Calculated properties

r2SCAN gives La$_{2}$ZnGe (P2$_{1}$/m) a minimum zinc–germanium bond distance d$_{min}$ of 2.62 Å and a minimum lanthanum–zinc bond distance d$_{min}$ of 3.18 Å.